Calculated properties

r²SCAN on r²SCAN+rVV10 geometries run on bare Si(100), with buckled dimers (p(2×2)), surface Si atom (bonded to 3 Si, and to F of the adsorbate; 0.4 Å below the adsorbate-free surface's top heavy atom) beside intact adsorbed TaF5, coverage 0.85 per nm² (remark: partly dissociated, with a bond stretched by over 18%) finished: atoms-in-molecules (AIM) charge on Si in the ground state = 0.45 e, Bader charge of Si with the core hole (hole charge included) = -0.41 e
r²SCAN run on low quartz (silicon(IV) oxide), complex formed by silicon-site zirconium and silicon-site arsenic, charge +1 finished: QTAIM charge of a single Si atom 4.3 Å away from the defect centre = 3.22 e, QTAIM charge of a single Si atom 4.6 Å away from the defect centre = 3.23 e, QTAIM charge of a single O atom 5.0 Å away from the defect centre = -1.62 e